compound & space group & case & method & remark & result \\
\hline
trigonal CaBeSbH & P3m1 & - & DFT (PBEsol) & - & computed band gap 1.27 eV \\
orthorhombic Ir₂Co₃Ni₃ & Pmn2₁ & m/n superlattice, m = 2, n = 2 & DFT (PBEsol) & - & formation energy 0.02 eV/atom \\
CsRbMgCdSb2 & Pmm2 & 1 + 1 superlattice & DFT (r2SCAN) & - & mean electron effective mass 0.18 m_e \\
TaNbMo6 & P4/mmm & 1 + 1 superlattice & DFT (PBEsol) & - & volume 15.8 Å³/atom \\
orthorhombic BaSrAu₂P₂ & Pmm2 & m/n superlattice, m = 2, n = 2 & SevenNet-l3i5 (machine-learned potential) & - & shear modulus (Hill average) 17.13 GPa; Young's modulus (Hill average) 46.39 GPa; Poisson's ratio (Hill average) 0.354; longitudinal speed of sound in a polycrystal 3.190 km/s; transverse speed of sound in a polycrystal 1.517 km/s; elastic Debye temperature 173.0 K \\
orthorhombic Nb₂Pd₃Pt₃ & Pmmn & m/n superlattice, m = 2, n = 2 & DFT (r2SCAN) & - & formation energy -0.59 eV/atom \\
AlB2-type WB₂ & - & - & DFT (r2SCAN) & - & density of states within about 0.4 eV of the Fermi level 0.429 states/eV per atom \\
tetragonal CuBSeS & P4̄ & m/n superlattice, m = 2, n = 2 & DFT (PBEsol) & - & computed band gap 1.50 eV \\
IrCo2Ni2 & P4/n & 2 + 2 superlattice & DFT (PBEsol) & - & density of states within about 0.4 eV of the Fermi level 1.500 states/eV per atom; spin polarisation near the Fermi level -10.81 %; largest spin moment on one atom 1.357 μB \\
tetragonal YCu₂Ni₂In & P4̄m2 & m/n superlattice, m = 2, n = 2 & MS-B86bl & doubtful: it includes the strain energy of another functional's geometry & formation energy -0.32 eV/atom \\
orthorhombic Nb₂AgRuIr₂Cu₂ & Pmmm & m/n superlattice, m = 1, n = 1 & DFT (r2SCAN) & - & density 12.85 g/cm³; mean distance to the nearest neighbour 2.669 Å; lattice constant a 3.675 Å; lattice constant b 4.101 Å; lattice constant c 7.772 Å; mean distance from Ru to its 12 nearest neighbours 2.749 Å \\
tetragonal Co₄Rh & I4/m & - & DFT (PBEsol) & - & net magnetic moment 1.49 μB/atom \\